Calculated properties

Calculations on Ga₅Au₃Sr₂ in Ibam with r2SCAN yield a formation enthalpy of -0.6 eV/atom. With r2SCAN+rVV10, we obtain for rock-salt SrS a formation enthalpy of -2.5 eV/atom. Experimentally, it has a formation enthalpy of -452.6 kJ/mol (298 K). Calculations on SnOsTh₂ in Fm-3m with r2SCAN+rVV10 yield a formation enthalpy of -0.1 eV/atom. With r2SCAN+U, we obtain for FeMnLiO₄ in Imma a formation enthalpy of -1.9 eV/atom. With r2SCAN, we obtain for Ga₃Pt₈Nd₃ in C2/m a formation enthalpy of -1.0 eV/atom. Calculations on Cu2BeGeS4 in I-42m with r2SCAN yield a formation enthalpy of -0.6 eV/atom. Calculations on chalcopyrite ZnGeSb₂ in I-42d with HSE06+D3 yield a formation enthalpy of 0.0 eV/atom. Calculations on VNaCs₂O₄ in P2₁/m with r2SCAN yield a formation enthalpy of -2.4 eV/atom.